Relaxed structures from a DFT study of an ordered monolayer of the phosphonic acid C11H25O3P (R-PO(OH)2 → RPO3H* + ½ H2, R = undecyl) on bare Ag(111)

They can include metastable forms, forms that only their symmetry keeps from distorting, and reference structures, such as a clean host or a free molecule. Many lattices were held, and may come from another functional. Learned potentials proposed many of the starting structures, and made any amorphous part.

A slab (16 Ag, 11 C, 24 H, 3 O and 1 P atoms), relaxed in rev-vdW-DF2 with the first 8 atoms held:
55
Lattice="-5.7651 0 0 0 -4.9927 0 0 0 42" pbc="T T F"
Ag -2.882 -3.328 1
Ag 0 -3.328 1
Ag -4.324 -0.832 1
Ag -1.441 -0.832 1
Ag -4.324 -4.161 3.354
Ag -1.441 -4.161 3.354
Ag -2.883 -1.664 3.354
Ag 0 -1.664 3.354
Ag -5.762 -4.98 5.706
Ag -2.886 -4.961 5.742
Ag -4.315 -2.488 5.727
Ag -1.448 -2.485 5.728
Ag -0.014 -3.321 8.03
Ag -4.311 -0.806 8.009
Ag -1.438 -0.819 8.044
Ag -2.85 -3.316 8.14
O -4.812 -1.046 10.228
O -2.958 -2.864 10.431
H -5.137 -4.434 10.542
O -5.451 -3.471 10.496
P -4.321 -2.359 10.864
H -0.221 -0.627 12.382
C -4.441 -2.114 12.656
H -0.837 -2.2 12.874
H -3.6 -1.446 12.92
C -0.018 -1.479 13.054
H -4.264 -3.077 13.167
H -1.351 -4.303 14.016
C -0.056 -0.969 14.496
H -2.208 -0.737 14.609
H -4.92 -0.351 14.685
C -1.301 -0.122 14.769
H -0.003 -1.814 15.21
H -2.522 -2.777 15.628
C -1.346 -4.508 16.171
H -3.482 -4.15 16.188
H -0.413 -3.937 16.351
C -2.548 -3.587 16.384
H -1.357 -0.323 16.927
H -3.759 -1.227 17.203
H -4.745 -2.59 17.739
C -2.617 -2.971 17.781
H -1.68 -2.416 17.984
C -3.812 -2.034 17.96
H -2.661 -3.777 18.539
H -5.068 -4.677 18.753
H -0.283 -1.062 19.26
C -3.92 -1.415 19.354
C -5.131 -0.493 19.505
H -2.995 -0.849 19.58
H -3.976 -2.221 20.111
C -5.265 -4.885 20.903
H -0.359 -4.197 20.968
H -4.36 -4.319 21.181
H -5.407 -0.68 21.661

A slab (16 Ag, 11 C, 24 H, 3 O and 1 P atoms), relaxed in rev-vdW-DF2 with the first 8 atoms held:
55
Lattice="-5.7651 0 0 0 -4.9927 0 0 0 42" pbc="T T F"
Ag -2.882 -3.328 1
Ag 0 -3.328 1
Ag -4.324 -0.832 1
Ag -1.441 -0.832 1
Ag -4.324 -4.161 3.354
Ag -1.441 -4.161 3.354
Ag -2.883 -1.664 3.354
Ag 0 -1.664 3.354
Ag -5.763 -4.983 5.733
Ag -4.329 -2.468 5.727
Ag -1.441 -2.485 5.698
Ag -2.882 -0.001 5.742
Ag -5.762 -3.347 8.019
Ag -2.9 -3.321 8.032
Ag -4.302 -0.81 8.123
Ag -1.466 -0.811 8.064
O -0.893 -2.279 9.909
O -4.737 -0.601 10.408
P -5.661 -1.709 10.941
H -4.858 -3.816 11.064
O -4.805 -2.932 11.529
H -1.326 -0.112 11.826
C -0.805 -0.966 12.305
H -2.453 -2.389 12.358
H -0.063 -0.523 12.993
C -1.823 -1.821 13.065
H -3.246 -0.216 13.234
H -1.298 -2.557 13.703
C -2.703 -0.901 13.916
H -4.377 -2.248 14.231
H -2.053 -0.25 14.534
C -3.712 -1.595 14.83
H -5.036 -4.878 14.892
H -3.183 -2.264 15.538
C -4.537 -0.568 15.609
H -0.504 -1.819 15.99
H -3.849 -4.915 16.189
H -1.147 -4.436 16.484
C -5.587 -1.15 16.553
H -5.092 -1.79 17.31
C -0.634 -0.058 17.251
H -2.341 -1.298 17.736
H -5.708 -4.36 17.77
H -2.992 -3.869 18.096
C -1.667 -0.583 18.247
C -2.5 -4.466 18.891
H -1.154 -1.164 19.039
H -4.225 -0.698 19.325
H -1.828 -3.763 19.421
H -4.911 -3.275 19.712
C -3.563 -4.984 19.859
C -4.399 -3.87 20.487
H -3.072 -0.582 20.655
H -3.768 -3.176 21.066
H -5.17 -4.271 21.163

A slab (16 Ag, 11 C, 24 H, 3 O and 1 P atoms), relaxed in rev-vdW-DF2 with the first 8 atoms held:
55
Lattice="-5.7651 0 0 0 -4.9927 0 0 0 42" pbc="T T F"
Ag -2.882 -3.328 1
Ag 0 -3.328 1
Ag -4.324 -0.832 1
Ag -1.441 -0.832 1
Ag -4.324 -4.161 3.354
Ag -1.441 -4.161 3.354
Ag -2.883 -1.664 3.354
Ag 0 -1.664 3.354
Ag -5.755 -4.986 5.719
Ag -2.876 -4.976 5.73
Ag -4.328 -2.487 5.721
Ag -1.44 -2.468 5.729
Ag -5.757 -3.283 8.013
Ag -2.877 -3.314 8.066
Ag -4.269 -0.837 8.056
Ag -1.423 -0.815 8.094
O -0.64 -4.26 10.008
O -4.532 -1.025 10.37
H -4.381 -2.638 10.823
P -5.228 -4.743 10.87
O -4.107 -3.603 10.965
H -1.055 -1.907 11.897
H -2.146 -0.551 12.184
C -0.06 -0.073 12.542
C -1.243 -1.053 12.576
H -0.328 -4.103 13.012
H -4.965 -0.476 13.106
H -2.564 -3.359 13.401
H -3.599 -2.01 13.852
C -1.48 -1.575 13.995
C -2.662 -2.533 14.131
H -0.56 -2.089 14.342
H -1.616 -0.72 14.686
H -3.858 -4.897 15.014
H -4.905 -3.547 15.464
C -2.79 -3.095 15.548
C -3.959 -4.059 15.731
H -1.846 -3.612 15.817
H -2.885 -2.259 16.268
H -5.173 -1.407 16.577
C -4.075 -4.625 17.147
H -0.429 -0.049 17.056
C -5.258 -0.585 17.314
H -3.136 -0.16 17.406
H -4.163 -3.792 17.871
H -0.735 -2.932 18.123
H -1.746 -1.564 18.588
C -5.391 -1.175 18.718
C -0.825 -2.113 18.861
H -4.463 -1.721 18.978
H -5.478 -0.355 19.456
H -1.828 -3.393 20.324
C -0.978 -2.695 20.265
H -0.071 -3.245 20.567
H -1.144 -1.898 21.009
